Calculations on cubic NbCs3Po4 [I-43m, cubic] with r2SCAN+rVV10 yield a ⟨V_Bader⟩(Cs) of 42.4 Å^3, a ⟨V_Bader⟩(Nb) of 20.3 Å^3 and a ⟨V_Bader⟩(Po) of 61.1 Å^3.
Calculations on orthorhombic AlBaSi2 [Pnma, orthorhombic] with DFT (r2SCAN) yield a ⟨V_Bader⟩(Ba) of 27.4 Å^3, a ⟨V_Bader⟩(Al) of 9.3 Å^3 and a ⟨V_Bader⟩(Si) of 29.5 Å^3.
With r2SCAN+rVV10, we obtain for C7H9N3O4 [P-1] a ⟨V_Bader⟩(C) of 8.8 Å^3, a ⟨V_Bader⟩(H) of 4.0 Å^3, a ⟨V_Bader⟩(O) of 16.1 Å^3 and a ⟨V_Bader⟩(N) of 13.2 Å^3.
Calculations on Sc3Mo2Ge4 [Pnma] with DFT (r2SCAN) yield a ⟨V_Bader⟩(Sc) of 11.2 Å^3, a ⟨V_Bader⟩(Mo) of 17.9 Å^3 and a ⟨V_Bader⟩(Ge) of 21.5 Å^3.